{"formula": "tetragonal Al3Ti", "sg": "I4/mmm, #139", "case": "0.2 at.% excess Ti, D022 structure", "xc": "r2SCAN + transition-state theory with r2SCAN vibrations", "remark": "this method missed its lab check on diffusion in compounds; uses lower magnetic states in which it wasn't relaxed", "Arrhenius activation energy at 300 °C of the net-transport (not tracer) diffusivity of Ti (in the basal plane) [eV]": 3.19, "log10 of the net-transport (not tracer) diffusivity of Ti in cm²/s at 100 °C (in the basal plane)": -46.3, "log10 of the net-transport (not tracer) diffusivity of Ti in cm²/s at 300 °C (in the basal plane)": -31.3, "log10 of the net-transport (not tracer) diffusivity of Ti in cm²/s at 400 °C (in the basal plane)": -27.1, "prefactor of the net-transport (not tracer) diffusivity of Ti (in the basal plane) [cm²/s]": 0.0006, "activation volume of the net-transport (not tracer) diffusivity of Ti (in the basal plane) [atomic volumes]": 1.01}